Simulation summary

We ran DD-RSH-CAM with spin-orbit coupling on As$_2$SiZn [P$\bar{4}$2c] and found that its calculated excess of the least direct gap over the band gap by DD-RSH-CAM is 0.36 eV.